Mg2CdZnS4 (P3m1, no. 156) by SevenNet-0+D3(BJ) (machine-learned potential) → C44 16.51 GPa
Ni2Ge3 (P-3m1, no. 164) by DFT-PBE → cell length a 4.017 Å, unit-cell edge length c 5.395 Å, density 7.384 g/cm3, average nearest-neighbor distance 2.505 Å, shortest interatomic contact 2.505 Å